Calculated properties

At the r2SCAN level, ZrTc4Ge2 [P42/mnm] shows a calculated density of 9.45 g/cm³, a cohesive energy E_c of 5.87 eV/atom and a DOS(E_F) of 0.529 per eV per atom.

According to r2SCAN, Sc3Hf3C5 [C2/m] has a calculated density of 7.82 g/cm³, an energy above the convex hull of competing phases of 84 meV/atom, a cohesive energy E_c of 7.09 eV/atom and a DOS(E_F) of 0.09 per eV per atom.

At the r²SCAN+rVV10 level, Ra9Hg2Se9 [I4/mmm] shows a calculated density of 6.86 g/cm³, an energy above the convex hull of competing phases of 14 meV/atom and a cohesive energy E_c of 4.05 eV/atom.

According to r2SCAN, Al2BiSb [I-42d] has a calculated density of 5.19 g/cm³, an energy above the convex hull of competing phases of 3 meV/atom and a cohesive energy E_c of 3.14 eV/atom.

At the r2SCAN level, Sm4RhSn4 [Pnma] shows a calculated density of 8.27 g/cm³, an energy above the convex hull of competing phases of 92 meV/atom and a DOS(E_F) of 0.58 per eV per atom.

At the r2SCAN level, C15 CaAl2 shows a calculated density of 2.46 g/cm³, an energy above the convex hull of competing phases of -31 meV/atom, a cohesive energy E_c of 3.45 eV/atom and a DOS(E_F) of 0.41 per eV per atom. In experiments on it, the density is 2.405 g/cm³ (X-ray density).

According to r2SCAN, Ni8CoSn4Te8 [P63/mmc] has a calculated density of 7.94 g/cm³, an energy above the convex hull of competing phases of 4 meV/atom, a cohesive energy E_c of 3.71 eV/atom and a DOS(E_F) of 0.48 per eV per atom.

At the r2SCAN level, Hf5PbSnB8 [P-6m2] shows a calculated density of 11.33 g/cm³, an energy above the convex hull of competing phases of 47 meV/atom, a cohesive energy E_c of 6.69 eV/atom and a DOS(E_F) of 0.17 per eV per atom.

According to r²SCAN+U, Ba16V7MoF48 [P-1] has a calculated density of 4.75 g/cm³ and an energy above the convex hull of competing phases of 71 meV/atom.

According to r2SCAN, Ni2Sn [P63/mmc] has a calculated density of 9.57 g/cm³, an energy above the convex hull of competing phases of 81 meV/atom and a DOS(E_F) of 0.60 per eV per atom.

At the r2SCAN level, La7Ni16 [I-42m] shows a calculated density of 8.36 g/cm³, an energy above the convex hull of competing phases of -17 meV/atom, a cohesive energy E_c of 4.71 eV/atom and a DOS(E_F) of 0.56 per eV per atom.

At the r2SCAN level, KCuHfSe3 [P21/m] shows a calculated density of 5.68 g/cm³, an energy above the convex hull of competing phases of 43 meV/atom and a cohesive energy E_c of 4.37 eV/atom.

According to r²SCAN+rVV10, K4LiIrSn9 [I4mm] has a calculated density of 4.53 g/cm³, an energy above the convex hull of competing phases of 62 meV/atom and a cohesive energy E_c of 3.21 eV/atom.

According to r2SCAN, HfTi12 [P63/m] has a calculated density of 5.43 g/cm³, an energy above the convex hull of competing phases of 28 meV/atom, a cohesive energy E_c of 4.78 eV/atom and a DOS(E_F) of 0.89 per eV per atom.

At the r2SCAN level, LiRh6In5 [Immm] shows a calculated density of 10.39 g/cm³, an energy above the convex hull of competing phases of -6 meV/atom, a cohesive energy E_c of 4.35 eV/atom and a DOS(E_F) of 0.25 per eV per atom.

At the r²SCANh level, Ge6Si6TeS23 [P1] shows a calculated density of 2.86 g/cm³.

According to r2SCAN, Mo2AlB2 [I-4m2] has a calculated density of 7.22 g/cm³, an energy above the convex hull of competing phases of 20 meV/atom, a cohesive energy E_c of 5.92 eV/atom and a DOS(E_F) of 0.32 per eV per atom.

According to r2SCAN, Hg4Hf5N4 [P-3m1] has a calculated density of 13.84 g/cm³, a cohesive energy E_c of 5.22 eV/atom and a DOS(E_F) of 0.353 per eV per atom.

According to r²SCAN+rVV10, Rh2BiSb [Amm2] has a calculated density of 11.75 g/cm³, an energy above the convex hull of competing phases of 186 meV/atom, a cohesive energy E_c of 4.43 eV/atom and a DOS(E_F) of 0.57 per eV per atom.

According to r2SCAN, MgZnSiO4 [R-3] has a calculated density of 3.47 g/cm³, an energy above the convex hull of competing phases of 19 meV/atom and a cohesive energy E_c of 5.40 eV/atom.

According to r2SCAN, Sc2Hf2C3Cl2 [P-3m1] has a calculated density of 6.52 g/cm³, a cohesive energy E_c of 6.61 eV/atom and a DOS(E_F) of 0.121 per eV per atom.

At the r2SCAN level, Nb15TcC16 [Im-3m] shows a calculated density of 7.82 g/cm³, an energy above the convex hull of competing phases of 49 meV/atom, a cohesive energy E_c of 7.58 eV/atom and a DOS(E_F) of 0.34 per eV per atom.

At the r2SCAN level, Sc3Ga2 [P4/mbm] (NM calculation) shows a calculated density of 4.43 g/cm³, a cohesive energy E_c of 4.15 eV/atom and a DOS(E_F) of 0.669 per eV per atom.

At the r2SCAN level, CsSbSe2 [P21/c] shows a calculated density of 4.48 g/cm³, an energy above the convex hull of competing phases of 22 meV/atom and a cohesive energy E_c of 2.89 eV/atom.